| Crystal | Case | Method | Q_Bader(P), q = +2 [e] | Q_Bader(P), q = 0 [e] |
|---|---|---|---|---|
| cubic Sc2O3 | P at the Sc position (P_Sc), lattice site of multiplicity 8 and Wyckoff letter a, bonded to 6 O, bond lengths averaging 2.12 Å | r2SCAN | 3.67 | 2.27 |